At the transition-state theory on r2SCAN+rVV10 (no better than guessing on published processes) level, the initial uptake of tricarbonyl(1,3-cyclohexadiene)ruthenium with no inhibitor on model Mo native-oxide surface (amorphous MoO3, 4.1 OH sites/nm²) with respect to amorphous SiO2 (4.1 OH sites/nm²) (precursor gas at 10 Pa) (remark: this method missed its lab check on sticking probabilities; first steps on ideal surfaces, not a film's selectivity; one patch of a glass that a learned potential made; the limits are for a further step that takes 1 s or no time; the slab has a lower form; this approach missed its lab check on selectivity; uptake on SiO2 may be too low; uptake on oxidised Mo is rough) shows a lower limit of log10 of the uptake rate on oxidised Mo over that on SiO2 (150 °C) of -1.0, a lower limit of log10 of the uptake rate on oxidised Mo over that on SiO2 (250 °C) of -2.0, a lower limit of log10 of the uptake rate on oxidised Mo over that on SiO2 (350 °C) of -1.7, a upper limit of log10 of the uptake rate on oxidised Mo over that on SiO2 (150 °C) of 6.8, a upper limit of log10 of the uptake rate on oxidised Mo over that on SiO2 (250 °C) of 8.4 and a upper limit of log10 of the uptake rate on oxidised Mo over that on SiO2 (350 °C) of 6.8.